Calculated properties

Within a mean-field microkinetic model on r2SCAN+rVV10//rev-vdW-DF2 (worse than guessing on published processes), thermal ALD of Ir on Ir(111) from Ir(CH2CHCHCH2)Cp, then chd (doses: 10 Pa for 2 s then 100 Pa for 10 s, with 5 s purges, chd: 1,3-cyclohexadiene) (remark: this model missed its lab check; the model has no sink for the precursor's carbon, so any that stays limits growth; self-limited growth; not yet steady) is found to have a net Ir GPC at 200 °C of 0.33 atoms/nm².